First-principles data

[r2SCAN] an extra N atom in amorphous TaC, in one cell, at the highest saddle of the easiest endless path, with nearby atoms Ta 1.91, Ta 1.98, Ta 2.00 Å away (remark: a learned potential made the glass): imaginary vibrational wavenumber of the nitrogen atom in a frozen host matrix, lowest of three modes = 159 cm⁻¹, N vibrational frequency (host atoms fixed, middle of three modes) = 669 cm⁻¹, highest of the three N vibrational frequencies with host atoms fixed = 798 cm⁻¹